We ran r2SCAN on Sc4AuS2 in Cmcm and found that its colour CIELAB (L*) is 72, its colour CIELAB (a*) is 2, its colour CIELAB (b*) is 6 and its colour CIELAB (C*) is 7. When CaAgSn$_2$ intermetallic in P4/mmm is calculated with r2SCAN, the colour CIELAB (L*) is 88, the colour CIELAB (a*) is -1, the colour CIELAB (b*) is 2 and the colour CIELAB (C*) is 2. We ran r2SCAN+rVV10 on 2H-NbSe$_2$ and found that its colour CIELAB (L*) is 66, its colour CIELAB (a*) is -1, its colour CIELAB (b*) is -6 and its colour CIELAB (C*) is 6. We ran r2SCAN on lanthanum platinum tin hydride (LaPtSnH$_2$) in P6$_3$/mmc and found that its colour CIELAB (L*) is 70, its colour CIELAB (a*) is -5, its colour CIELAB (b*) is 3 and its colour CIELAB (C*) is 6. We ran r2SCAN on Ti5As2S in Pbam and found that its colour CIELAB (L*) is 79, its colour CIELAB (a*) is -3, its colour CIELAB (b*) is 4 and its colour CIELAB (C*) is 5. We ran r2SCAN+rVV10 on HSe$_2$Te in C2/m and found that its colour CIELAB (L*) is 85, its colour CIELAB (a*) is -1, its colour CIELAB (b*) is 1 and its colour CIELAB (C*) is 1. We ran r2SCAN on LiMgPdSn-type AlCoFeV and found that its colour CIELAB (L*) is 81, its colour CIELAB (a*) is -1, its colour CIELAB (b*) is -4 and its colour CIELAB (C*) is 4. When sodium magnesium rhodium oxide (Na$_2$MgRhO$_4$) in P2/m is calculated with r2SCAN, the colour CIELAB (L*) is 44, the colour CIELAB (a*) is 1, the colour CIELAB (b*) is -3 and the colour CIELAB (C*) is 3. We ran r2SCAN on SrAu2In2 in I4/mmm and found that its colour CIELAB (L*) is 86, its colour CIELAB (a*) is -3, its colour CIELAB (b*) is 14 and its colour CIELAB (C*) is 14. When Ti2Ni3CuAl2 in P3m1 is calculated with r2SCAN, the colour CIELAB (L*) is 79, the colour CIELAB (a*) is 0.00, the colour CIELAB (b*) is 2 and the colour CIELAB (C*) is 2. We ran r2SCAN on SrPtCu2 in Pmmn and found that its colour CIELAB (L*) is 77, its colour CIELAB (a*) is 2, its colour CIELAB (b*) is 2 and its colour CIELAB (C*) is 3. When ScMg$_3$Au$_{12}$ intermetallic in P4/mmm is calculated with r2SCAN, the colour CIELAB (L*) is 84, the colour CIELAB (a*) is 4, the colour CIELAB (b*) is 13 and the colour CIELAB (C*) is 14. When Sr2Ag4ZnSn3 in P-4m2 is calculated with r2SCAN, the colour CIELAB (L*) is 83, the colour CIELAB (a*) is -4, the colour CIELAB (b*) is 18 and the colour CIELAB (C*) is 18. We ran r2SCAN on strontium copper arsenide (SrCu$_5$As$_2$) in Immm and found that its colour CIELAB (L*) is 66, its colour CIELAB (a*) is -6, its colour CIELAB (b*) is -6 and its colour CIELAB (C*) is 8. When holmium iridium germanide (HoIrGe$_2$) in Immm is calculated with r2SCAN, the colour CIELAB (L*) is 72, the colour CIELAB (a*) is 0.00, the colour CIELAB (b*) is 0.00 and the colour CIELAB (C*) is 0.00. We ran r2SCAN on RhInBi intermetallic in F-43m and found that its colour CIELAB (L*) is 82, its colour CIELAB (a*) is -6, its colour CIELAB (b*) is 1 and its colour CIELAB (C*) is 6.